DFT results

We ran GGA-PBEsol on Cu2HgSiS4 (I-42m) and found that its calculated E<sub>g</sub> is 0.50 eV.

When zinc vanadium oxide (ZnVO<sub>3</sub>) (P-1, no. 2) is calculated with r2SCAN+rVV10 (remark: doubtful), the effective mass of electrons is 4.42 mₑ.